Simulation summary

Formula	Space group	Case	Theory	Remark	Result	expt.
hcp Co	P63/mmc	(0001) surface, 11.9 Å film	PBE	-	total magnetic moment per atom 1.6 μ_B/atom	-
ZrO2	Pca21	-	r2SCAN	doubtful: it includes the strain energy of another functional's geometry	heat of formation -3.8 eV atom⁻¹	ZrO2 (baddeleyite, P21/c): formation enthalpy = -1101 kJ/mol (298.15 K)